First-principles data

| formula | space group | case | method | remark | result |
|---|---|---|---|---|---|
| MnPd9Sb2 | P4/mmm | - | r2SCAN with spin–orbit coupling | - | MAE per unit volume -0.015 MJ/m³; anisotropy energy E_ani -0.017 meV per magnetic atom |
| PbCo2(HPO3)3 | Cm | - | r2SCAN+U | - | √⟨u²⟩ per Cartesian component for Pb at 0 K 0.040 Å; √⟨u²⟩ per Cartesian component for Co at 0 K 0.043 Å; √⟨u²⟩ per Cartesian component for H at 0 K 0.128 Å; √⟨u²⟩ per Cartesian component for P at 0 K 0.044 Å; √⟨u²⟩ per Cartesian component for O at 0 K 0.064 Å |
| Ba4Mn3TiO12 | R-3m | - | r2SCAN meta-GGA | - | mean-field critical temperature 183 K |
| Ca2MgIr2 | Immm | Ir-193 Moessbauer spectrometry | r2SCAN meta-GGA | - | Ir quadrupole splitting -2.99 mm/s; Ir-site Vzz -18.0 ×10²¹ V/m²; EFG asymmetry parameter η at the Ir site 0.69 |
| β-SnB4O7 | - | interstitial boron | HSE06 hybrid DFT | further charges may be stable | triple donor level (+3/+2) above Ev 2.91 eV; triple donor level (+3/+2) below Ec 1.89 eV; double donor level (+2/+1) above Ev 3.31 eV; double donor level (+2/+1) below Ec 1.49 eV |
| 2H-MoSe2 | P63/mmc | - | HSE06 with spin–orbit coupling | - | Seebeck coefficient at zero doping and T = 600 K -254 μV/K |
| SrGeS2 | C2/m | - | r2SCAN+rVV10 shifted to the HSE06 gap | - | photon energy at which the direct absorption coefficient reaches 10 μm⁻¹ 1.33 eV; direct contribution to the absorption coefficient at 589 nm 7.3 per μm |
| LaAu2Zn | Pnma | - | r2SCAN meta-GGA | - | Au quadrupolar coupling constant CQ (absolute value) 272 MHz; frequency of the uppermost Au NQR line 137 MHz |